## Rb2InBi (space group Cmcm), on the lattice of Rb2AuBi
HSE06 results
density of states N(E) averaged over approximately E_F ± 0.2 eV: 0.810 states/eV per atom